According to PET-OMat-S (machine-learned potential), CoB2 in No. 59 has a formation energy of -0.14 eV per atom.
At the r²SCAN level, Ca2NbO4 in I4/mmm shows a formation energy of -3.00 eV per atom.
At the OFR2 level, Ta2AlC MAX phase in P63/mmc shows a formation energy of -0.59 eV per atom.
According to WC, Ba2SrS3 in No. 164 (remark: doubtful: it includes the strain energy of another functional's geometry) has a formation energy of -2.15 eV per atom.
At the PET-OMAD-S (machine-learned potential) level, CdZn3Se3Te in No. 8 shows a formation energy of -0.54 eV per atom.
According to r²SCAN, Mg3Pt6Co2Ni in No. 12 has a formation energy of -0.49 eV per atom.
At the MACE-MPA-0 (machine-learned potential) level, KVTe3 in No. 20 shows a formation energy of -0.55 eV per atom.
According to GGA-PBEsol, Ba3La in No. 123 has a formation energy of 0.14 eV per atom.